DFT results

[DFT (PBE)] LuNi3 (space group R-3m): density ρ = 10.38 g cm⁻³, energy above the convex hull of competing phases = -10 meV atom⁻¹, cohesive energy = 5.04 eV/atom, electronic density of states at the Fermi level N(EF) = 1.11 per eV per atom